First-principles data

According to HSE06 hybrid DFT, triclinic SnCsTeSe2 in P-1 has a calculated band gap of 1.35 eV.
According to r2SCANh, calcium metagermanate perovskite in Pnma has a calculated band gap of 3.82 eV.
At the HSE06 hybrid DFT level, monoclinic AgKP2O6 in P21/c shows a calculated band gap of 4.84 eV.
According to HSE06 hybrid DFT, monoclinic manganese palladium sulfide Mn5PdS8 in C2/m has a calculated band gap of 0.00 eV.
At the r2SCAN meta-GGA level, Sr2PdGe in Amm2 shows a calculated band gap of 0.00 eV.
According to HSE06 hybrid DFT, monoclinic cesium silver zirconium telluride CsAgZrTe3 in P21/m has a calculated band gap of 0.70 eV.
According to HSE06 hybrid DFT, trigonal AlSiO3 in P-31m has a calculated band gap of 6.82 eV.
According to HSE06 hybrid DFT, K2SnTe3 in Cmce has a calculated band gap of 1.63 eV.
At the HSE06 hybrid DFT level, BaZn2Si2O7 in Cmcm shows a calculated band gap of 5.30 eV.
At the HSE06 hybrid DFT level, tetragonal magnesium cadmium telluride Mg4CdTe5 in I-4 shows a calculated band gap of 2.90 eV.
At the r2SCANh level, Bi16Mg7InO48 in Fmmm shows a calculated band gap of 0.00 eV.
According to HSE06 hybrid DFT, monoclinic rubidium lead telluride Rb2Pb2Te3 in C2/c has a calculated band gap of 1.08 eV.
At the HSE06 hybrid DFT level, SnGeO4 in Cmmm shows a calculated band gap of 3.05 eV.
According to r2SCAN+U, β-nickel oxalate has a calculated band gap of 3.81 eV.
At the r2SCAN meta-GGA level, marcasite-type nickel diantimonide shows a calculated band gap of 0.00 eV.
According to HSE06 hybrid DFT, triclinic Ge2As2O7 in P-1 has a calculated band gap of 5.43 eV.